First-principles data

Within transition-state theory on ωB97M-V//r²SCAN+rVV10, the reaction O-H* + Ru(EtCp)2 → O-Ru(EtCp)* + EtCpH (Ru(EtCp)2 = bis(ethylcyclopentadienyl)ruthenium) at a full inhibitor layer of bis(dimethylamino)dimethylsilane (bound by SiMe2(NMe2)2 + H* → SiC4H12N* + C2H7N; 2.0 per nm²), less one molecule per cell, on β-Si<sub>3</sub>N<sub>4</sub>(0001) with 6.0 × 10¹⁴ cm⁻² OH and 6.0 × 10¹⁴ cm⁻² NH (1.50 nm² cell, gas at 10 Pa) (remark: not checked against measurements; from a constrained structure, not a true saddle; the slab has a lower form; with estimated vibrations) is found to have a k<sub>B</sub> T² d ln k/dT for the reaction from the adsorbed state at 250 °C of 1.72 eV, a log10(k/s⁻¹) from the adsorbed state at 250 °C of -3.4, a decadic logarithm of the reverse reaction rate constant, k in s⁻¹, at 250 °C of 12.6 and a log10 of the reactive sticking coefficient at 250 °C of -17.6.
The reaction Cu(hfac)2 → Cu(hfac)* + hfac* (Cu(hfac)2 = bis(hexafluoroacetylacetonato)copper) on clean Cu(111) (1.48 nm² cell, gas at 10 Pa) was studied in transition-state theory on optB88-vdW//r²SCAN+rVV10 (remark: r2SCAN+rVV10 missed its lab check on sticking probabilities; a lower, reacted state exists; the adsorbed molecule has a nearly broken bond), where its k<sub>B</sub> T² d ln k/dT for the reaction from the adsorbed state at 250 °C equals 0.05 eV, its log10(k/s⁻¹) from the adsorbed state at 250 °C equals 11.3 and its log10 of the site-normalized forward reaction rate in s⁻¹ at 250 °C, treating the reaction as irreversible equals 4.0.
The reaction O-H* + AlMe2(OiPr) → O-AlMe2* + iPrOH (AlMe2(OiPr) = isopropoxodimethylaluminium) at a full inhibitor layer of acetylacetone (enol) (bound by Hacac + OH* → C5H7O2* + H2O; 3.6 per nm²), less one molecule per cell, on amorphous Al<sub>2</sub>O<sub>3</sub> film surface with an areal OH density of 7.2/nm² (1.11 nm² cell, gas at 10 Pa) was studied in transition-state theory on optB88-vdW//r²SCAN+rVV10 (remark: not checked against measurements; from a constrained structure, not a true saddle; one patch of a glass that a learned potential made; the slab has a lower form; with estimated vibrations), where its k<sub>B</sub> T² d ln k/dT for the reaction from the adsorbed state at 250 °C equals 0.40 eV, its log10(k/s⁻¹) from the adsorbed state at 250 °C equals 10.0 and its log10 of the reactive sticking coefficient at 250 °C equals 0.0.
The reaction O-H* + Ru(acac)3 → O-Ru(acac)2* + Hacac (Ru(acac)3 = tris(acetylacetonato)ruthenium) at a full inhibitor layer of (dimethylamino)trimethylsilane (bound by SiMe3(NMe2) + H* → SiC3H9* + C2H7N; 2.8 per nm²), less one molecule per cell, on amorphous SiO<sub>2</sub> film surface with an areal OH density of 4.1/nm² (1.45 nm² cell, gas at 10 Pa) was studied in transition-state theory on r²SCAN+rVV10 (remark: not checked against measurements; crowded by its periodic images; from a constrained structure, not a true saddle; one patch of a glass that a learned potential made; the slab has a lower form; the top may be a constrained point on the way into the layer; with estimated vibrations), where its k<sub>B</sub> T² d ln k/dT for the reaction from the adsorbed state at 250 °C equals 1.75 eV, its log10(A / s⁻¹) for the reaction from the adsorbed state at 250 °C equals 10.5 and its log10(k/s⁻¹) from the adsorbed state at 250 °C equals -6.3.
The reaction O-H* + SiMe3(NHSiMe3) → O-SiMe3* + SiMe3(NH2) (SiMe3(NHSiMe3) = hexamethyldisilazane) on amorphous HfO<sub>2</sub> film surface with an areal OH density of 6.7/nm² (1.19 nm² cell, gas at 10 Pa) was studied in transition-state theory on rev-vdW-DF2//r²SCAN+rVV10 (remark: this method missed its lab check on sticking probabilities; a lower path may exist; one patch of a glass that a learned potential made), where its k<sub>B</sub> T² d ln k/dT for the reaction from the adsorbed state at 250 °C equals 0.98 eV, its log10(k/s⁻¹) from the adsorbed state at 250 °C equals 2.1, its decadic logarithm of the reverse reaction rate constant, k in s⁻¹, at 250 °C equals -0.8 and its log10 of the reactive sticking coefficient at 250 °C equals -8.9.
The reaction OctPO3H2 → C8H18O3P* + H* (by O-H scission; OctPO3H2 = octylphosphonic acid) on bare Ru(0001) (1.57 nm² cell, gas at 10 Pa) was studied in transition-state theory on rev-vdW-DF2//r²SCAN+rVV10 (remark: this method missed its lab check on sticking probabilities; crowded by its periodic images), where its k<sub>B</sub> T² d ln k/dT for the reaction from the adsorbed state at 250 °C equals 0.18 eV, its log10(k/s⁻¹) from the adsorbed state at 250 °C equals 11.2, its decadic logarithm of the reverse reaction rate constant, k in s⁻¹, at 250 °C equals 2.7 and its log10 of the reactive sticking coefficient at 250 °C equals 0.0.
Within transition-state theory on HSE06-D3(BJ)//r²SCAN+rVV10, the reaction O-H* + MoCl5 → O-MoCl4* + HCl at a full inhibitor layer of 3-hexyne (bound by hexyne + H* → C6H11*; 2.7 per nm²), less one molecule per cell, on amorphous TiO<sub>2</sub> film surface with an areal OH density of 4.1/nm² (1.46 nm² cell, gas at 10 Pa) (remark: not checked against measurements; an unconfirmed saddle; its electronic state is in doubt; one patch of a glass that a learned potential made; with estimated vibrations) is found to have a k<sub>B</sub> T² d ln k/dT for the reaction from the adsorbed state at 400 °C of 1.09 eV, a log10(k/s⁻¹) from the adsorbed state at 400 °C of 5.0, a decadic logarithm of the reverse reaction rate constant, k in s⁻¹, at 400 °C of 9.4 and a log10 of the reactive sticking coefficient at 400 °C of -1.3.
Within transition-state theory on optB88-vdW//r²SCAN+rVV10, the reaction HfI4 → HfI3* + I* at a full inhibitor layer of butanethiol (bound by BuSH → C4H9* + S* + ½ H2; 2.7 per nm²) on clean W(110) (1.48 nm² cell, gas at 10 Pa) (remark: not checked against measurements; from a constrained structure, not a true saddle; the inhibitors move aside, over an unknown barrier; the top may be a constrained point on the way into the layer; with estimated vibrations) is found to have a k<sub>B</sub> T² d ln k/dT for the reaction from the adsorbed state at 250 °C of 0.77 eV, a log10(k/s⁻¹) from the adsorbed state at 250 °C of 4.8, a decadic logarithm of the reverse reaction rate constant, k in s⁻¹, at 250 °C of 1.5 and a log10 of the site-normalized forward reaction rate in s⁻¹ at 250 °C, treating the reaction as irreversible of -0.9.
Within transition-state theory on rev-vdW-DF2//r²SCAN+rVV10, the reaction Mo(CO)6 → Mo(CO)5* + CO* at a full inhibitor layer of pyridine (bound by pyridine → C5H4N* + ½ H2; 4.6 per nm²), less one molecule per cell, on clean Mo(110) (1.54 nm² cell, gas at 10 Pa) (remark: not checked against measurements; from a constrained structure, not a true saddle; the rate leaves out the wait in a deeper state, so may be far too fast; the top may be a constrained point on the way into the layer; with estimated vibrations) is found to have a k<sub>B</sub> T² d ln k/dT for the reaction from the adsorbed state at 250 °C of 0.15 eV, a log10(k/s⁻¹) from the adsorbed state at 250 °C of 9.4, a decadic logarithm of the reverse reaction rate constant, k in s⁻¹, at 250 °C of -4.2 and a log10 of the reactive sticking coefficient at 250 °C of -4.8.
The reaction RuCp2 → C10H9Ru* + H* (by C-H scission, with the H going to the surface's N; RuCp2 = bis(cyclopentadienyl)ruthenium) at a full inhibitor layer of butanethiol (bound by BuSH → C4H9S* + ½ H2; 5.6 per nm²), less one molecule per cell, on bare (100) face of TiN (1.78 nm² cell, gas at 10 Pa) was studied in transition-state theory on optB88-vdW//r²SCAN+rVV10 (remark: not checked against measurements; a higher saddle may lie on the way; an unconfirmed saddle; other bonds change too; the reference layer relaxed to a lower form; with estimated vibrations), where its k<sub>B</sub> T² d ln k/dT for the reaction from the adsorbed state at 250 °C equals 3.73 eV, its log10(k/s⁻¹) from the adsorbed state at 250 °C equals -23.2, its decadic logarithm of the reverse reaction rate constant, k in s⁻¹, at 250 °C equals 4.6 and its log10 of the site-normalized forward reaction rate in s⁻¹ at 250 °C, treating the reaction as irreversible equals -30.0.